We ran revTPSS on MoRuIrO6 (No. 156) and found that its DOS within ~0.2 eV of EF is 0.263 states/eV per atom, its spin polarization near the Fermi level is -2.56 % and its largest on-site spin moment is 1.646 μB.
We ran rMS-RPBEl on BaLaZn2Ge2 (No. 164) and found that its average volume per atom is 25.5 Å³/atom.
We ran HSE06+D3(BJ) on diphosphorus triselenide (P2Se3) (No. 164) and found that its theoretical minimum direct band gap is 0.750 eV.
When In6PAs4Sb (No. 156) is calculated with LAK, the average volume per atom is 30.7 Å³/atom.
We ran PBEsol on LaNi4Zn2 (No. 139) and found that its ΔEf is -0.25 eV per atom.
When Ca2HgP2 (No. 139) is calculated with PBEsol+D3, the lowest q = 0 optical phonon frequency ν_opt (minus sign if imaginary) is 50.10 cm⁻¹.
We ran r²SCAN on RuCuP (No. 216) (same cell size and shape as RuPdP) and found that its electrical resistivity at 300 K is 17.5 μΩ·cm.
When hcp elemental iron (No. 194) is calculated with HSE06, the lowest q = 0 optical phonon frequency ν_opt (minus sign if imaginary) is 252.9 cm⁻¹.